At the ωB97M-V//r²SCAN+rVV10 level, HfCl4 adsorbed on a full inhibitor layer of hexanethiol (bound by HexSH + OH* → C6H13S* + H2O; 4.2 per nm²), less one molecule per cell, on amorphous HfO2 surface with an OH density of 6.7 nm⁻² (1.19 nm² cell) (remark: not checked against measurements; includes a rearrangement of the surface; one patch of a glass that a learned potential made) shows an adsorption energy of the intact molecule, negative when bound of -2.28 eV.
According to optB88-vdW//r²SCAN+rVV10, Mo(C6H6)2 adsorbed on a full inhibitor layer of aniline (bound by aniline → C6H6N* + ½ H2; 2.0 per nm²), less one molecule per cell, on bare tungsten(110) (1.48 nm² cell) (remark: not checked against measurements; a structure isn't fully relaxed) has an adsorption energy of the intact molecule, negative when bound of -3.24 eV.
At the rev-vdW-DF2//r²SCAN+rVV10 level, tetrakis(dimethylamido)hafnium adsorbed on a full inhibitor layer of (dimethylamino)trimethylsilane (bound by SiMe3(NMe2) → SiC5H14N* + ½ H2; 2.0 per nm²), less one molecule per cell, on bare molybdenum(110) (1.54 nm² cell) (remark: not checked against measurements) shows an adsorption energy of the intact molecule, negative when bound of -2.02 eV.
According to HSE06-D3(BJ)//r²SCAN+rVV10, dichlorodimethylsilane adsorbed on amorphous Si3N4 with 4.3 NH2 and 4.3 NH per nm² (1.16 nm² cell) (remark: not checked against measurements; one patch of a glass that a learned potential made; the slab has a lower form) has an adsorption energy of the intact molecule, negative when bound of -0.78 eV.
According to ωB97M-V//r²SCAN+rVV10, H2 adsorbed on amorphous Al2O3 with 7.2 OH nm⁻² after the reaction O-H* + MoOCl4 → O-MoOCl3* + HCl (1.11 nm² cell) (remark: not checked against measurements; one patch of a glass that a learned potential made; the slab has a lower form) has an adsorption energy of the intact molecule, negative when bound of -0.15 eV.
At the rev-vdW-DF2//r²SCAN+rVV10 level, MoOF4 adsorbed on a full inhibitor layer of acetic acid (bound by AcOH + OH* → C2H3O2* + H2O; 3.4 per nm²) on amorphous SiO2 surface with an OH density of 4.1 nm⁻² (1.45 nm² cell) (remark: not checked against measurements; one patch of a glass that a learned potential made; the slab has a lower form) shows an adsorption energy of the intact molecule, negative when bound of -0.87 eV.
According to ωB97M-V//r²SCAN+rVV10, tetrakis(dimethylamido)hafnium adsorbed on a full inhibitor layer of ethanol (bound by EtOH + OH* → C2H5O* + H2O; 4.5 per nm²) on hydroxylated monoclinic ZrO2(-111), with 4.5 bridging OH per nm² (1.33 nm² cell) (remark: not checked against measurements) has an adsorption energy of the intact molecule, negative when bound of -0.74 eV.
At the RPBE//r²SCAN+rVV10 level, tetrakis(ethylmethylamido)hafnium adsorbed on bare copper(111) (1.48 nm² cell) (remark: not checked against measurements) shows an adsorption energy of the intact molecule, negative when bound of 1.61 eV.
According to optB88-vdW//r²SCAN+rVV10, methanesulfonic acid adsorbed on bare ruthenium(0001) (1.01 nm² cell) (remark: not checked against measurements; a lower, reacted state exists) has an adsorption energy of the intact molecule, negative when bound of -0.89 eV.
At the optB88-vdW//r²SCAN+rVV10 level, tricarbonyl(2,3-dimethylbutadiene)ruthenium adsorbed on a full inhibitor layer of 3-hexyne (bound by hexyne → C6H9* + ½ H2; 2.8 per nm²), less one molecule per cell, on bare TiN(100) surface (1.78 nm² cell) (remark: not checked against measurements; its electronic state is in doubt; the adsorbed precursor has a lower state, perhaps behind a barrier) shows an adsorption energy of the intact molecule, negative when bound of -1.06 eV.
At the optB88-vdW//r²SCAN+rVV10 level, MoO2Cl2 adsorbed on a full inhibitor layer of butanethiol (bound by BuSH → C4H9S* + H*; 5.1 per nm²), less one molecule per cell, on bare C54-TiSi2(001) (1.57 nm² cell) (remark: not checked against measurements; the slab has a lower form) shows an adsorption energy of the intact molecule, negative when bound of -1.93 eV.
According to r²SCAN+rVV10, MoO2Cl2 adsorbed on a full inhibitor layer of (dimethylamino)trimethylsilane (bound by SiMe3(NMe2) + H* → SiC3H9* + C2H7N; 3.4 per nm²), less one molecule per cell, on amorphous TiO2 surface with an OH density of 4.1 nm⁻² (1.46 nm² cell) (remark: not checked against measurements; one patch of a glass that a learned potential made) has an adsorption energy of the intact molecule, negative when bound of -0.84 eV.
According to r²SCAN+rVV10, tricarbonyl(trimethylenemethane)ruthenium adsorbed on a full inhibitor layer of trimethoxy(propyl)silane (bound by Si(nPr)(OMe)3 + H* → SiC5H13O2* + CH4O; 2.0 per nm²) on native oxide of tungsten, modeled as amorphous WO3 with 4.1 OH per nm² (1.46 nm² cell) (remark: not checked against measurements; one patch of a glass that a learned potential made) has an adsorption energy of the intact molecule, negative when bound of -0.55 eV.
At the HSE06-D3(BJ)//r²SCAN+rVV10 level, H2 adsorbed on Cu2O(100) with 5.6 bridging OH per nm² (a model of copper's native oxide), carrying the product of Mo(CO)6 → Mo(CO)5* + CO (1.43 nm² cell) (remark: not checked against measurements) shows an adsorption energy of the intact molecule, negative when bound of -0.11 eV.